First-principles data

formula & symmetry & functional & energy relative to the composition-weighted average of Cu2CdSnTe4 and Cu2HgSnTe4 in their I-42m forms [meV/atom] \\
\hline
Cu4CdHgSn2Te8 & Amm2 & SG4 & -0.080 \\